DFT results

* CsBrF2 [#58]: PET-MAD-S 1.6 (machine-learned potential) GH 5.79 GPa, modulus of elasticity (Hill average) 14.86 GPa, highest Γ-point phonon frequency of the simulation cell 465.0 cm^-1, polycrystalline Poisson's ratio ν (Hill average) 0.283, longitudinal sound velocity vl (polycrystalline) 2.265 km/s, isotropic aggregate VS 1.246 km/s
* BaMg2O3 [#71]: PET-OMAD-S (machine-learned potential) GH 64.92 GPa, modulus of elasticity (Hill average) 163.2 GPa, polycrystalline Poisson's ratio ν (Hill average) 0.257, longitudinal sound velocity vl (polycrystalline) 6.360 km/s, isotropic aggregate VS 3.637 km/s, Debye temperature from elastic constants 509.2 K